Al(C2H5)2(a) → Al(C2H5)(a) + C2H5(a), RuAl(110), Al/Ru termination by rev-vdW-DF2 (remark: this method missed its lab check) -> activation barrier from the adsorbed reactant 0.00 eV